First-principles data

r2SCAN gives NbTa3Si4 (Pmmm) a unit-cell parameter a of 3.556 Å, a length of lattice vector b of 3.724 Å, a c lattice constant of 9.479 Å, a calculated density of 9.898 g cm⁻³, a ⟨d_NN⟩ of 2.586 Å and a minimum first-shell coordination distance d_min of Ta of 2.574 Å.
PBE gives Bi1 O7 Ta1 Y2 (Imma) a unit-cell parameter a of 7.473 Å, a length of lattice vector b of 7.666 Å, a c lattice constant of 10.84 Å, a calculated density of 7.273 g cm⁻³ and a ⟨d_NN⟩ of 2.123 Å.
MACE-MPA-0 (machine-learned potential) predicts that FeIr6Pd (P4/mmm) (remark: without LO-TO splitting) has a highest optical phonon frequency at Γ of 198 1/cm.
LDA predicts that Bi1 Br8 Ta1 (P2/m) (remark: doubtful) has an electron effective mass of 0.55 mₑ.
PBEsol gives a sheet of Hf1 Se6 Ti1 Zr1 an electron affinity of 5.3 eV.
LDA predicts that ordered Ga0.25Al0.75As0.25Sb0.75 (Cm) (-2% biaxial strain in the (100) plane) has a m_h* (harmonic average over directions) of 0.157 mₑ, a strain energy per atom of 9.098 meV/atom and a direction-averaged in-plane stress σ_ip (positive for tension) of -2.780 GPa.
HSE06 predicts that ordered Ge0.25Si0.75O2 (C2) has a calculated band-gap energy of 6.5 eV.
PBE gives Cl6 Rb2 Sc1 Tl1 (Fm-3m) a mean atomic volume of 34 Å3/atom.